Calculated properties

[r²SCAN] NaSi2 [P4_132]: lattice parameter along the a axis = 6.362 Å
[GGA-PBEsol] beta-Co: lattice parameter along the a axis = 3.477 Å, mean nearest-neighbor separation = 2.459 Å, average distance from Co to its 12 nearest neighbors = 2.459 Å; vs lab value: a = 3.552 Å (β, fcc, 298 K)
[HSE06@PBE] ordered Ge0.75Si0.25(11-20) surface [R3m], 10.0 Å film, hydrogen-capped: theoretical E_g = 1.47 eV
[r²SCAN] MoTiC(100) surface [I-4m2], 4.2 Å film: average DOS within approximately ±0.2 eV of the Fermi level = 0.628 states/eV per atom
[PET-OMAD-S+D3(BJ) (machine-learned potential)] AlB3Sb3As [R3m]: K_0 = 90 GPa
[LDA] PtPdSi2 [P21/m], (010) surface, 7.1 Å film: average DOS within approximately ±0.2 eV of the Fermi level = 0.367 states/eV per atom
[GGA-PBEsol] WMoSSe3 [P3m1], neutral Se-on-W antisite, under -2% of biaxial strain in the (0001) plane, 24-atom cell: net spin magnetization integrated over the cell = 0.000 μ_B, largest local magnetic moment (spin contribution) = 0.000 μ_B
[r²SCAN] SnAl2Zn3O8 [Cm], point defect V_O× (site 8 of 8), 28-atom cell, from the pure elements: formation enthalpy = 4.41 eV
[GGA-PBEsol] lautite (CuAsS), point defect Ge_As, 1 in 8: substitution energy E_sub = -0.27 eV
[r²SCAN] ordered Cd0.75Zn0.25Te0.75Se0.25 [Amm2]: average distance from Se to its 4 nearest neighbors = 2.674 Å
[optB86b-vdW] InBP2 [P3m1]: average DOS within approximately ±0.2 eV of the Fermi level = 0.089 states/eV per atom
[GGA-PBEsol] TiAgGe, film, in (10-10) orientation,, about 12 Å thick (on the ordered crystal's own axes), with Tl for the outermost Ag: net spin moment = 0.00 Bohr magnetons per atom
[GGA-PBE] CoVZr2H6(010) surface [Amm2], 7.2 Å film: γ_surf = 1.54 J m-2
[GGA-PBEsol] AlInO3 [R3c], point defect Si_Al, 1 in 8: lattice parameter along the a axis = 5.160 Å, unit-cell edge length c = 13.24 Å, mean distance between the dopant and its 6 nearest neighbours = 1.833 Å, change in average atomic volume = -0.366 %
[RPBE] Sn2CGe [Cm], point defect Ga_Sn (next to 1 C), 1 in 18 (remark: doubtful: it includes the strain energy of another functional's geometry): substitution energy E_sub = -0.61 eV
[SevenNet-0 (machine-learned potential)] Cr3Fe4 [C2/m]: atomic volume = 11.3 Å3/atom
[r²SCAN] Mo2Zr Laves phase, point defect Ti_Zr, 1 in 8: substitution energy E_sub = 0.48 eV
[PBE0@PBE] Tl2SiF6 [Fm-3m]: theoretical widest gap in the density of states around E_F = 6.816 eV, theoretical ε(lowest unoccupied) − ε(highest occupied) = 6.816 eV
[r²SCAN] millerite (NiS) [R3m], (11-20) surface, 14.1 Å film: work function Φ = 5.47 eV
[GGA-PBE] NiMo [P4/nmm]: E_f = 0.08 eV per atom
[GGA-PBEsol] Li2AgSn2 [I41/amd], (001) surface, 9.9 Å film: average DOS within approximately ±0.2 eV of the Fermi level = 0.524 states/eV per atom
[GGA-PBE] ordered Sc0.5Ga0.5N [R-3m], point defect V_Ga×, under +1% of biaxial strain in the (0001) plane ({111} on the underlying cubic axes), 28-atom cell: average displacement of first-nearest-neighbor atoms away from the defect site = 0.156 Å, maximum change in position of a host atom = 0.163 Å
[GGA-PBEsol] BiCoZr [F-43m], point defect Bi_Co×, 24-atom cell, from the pure elements: formation enthalpy = 7.03 eV
[GGA-PBE] Co2FeSi6 [P-3m1]: average DOS within approximately ±0.2 eV of the Fermi level = 0.518 states/eV per atom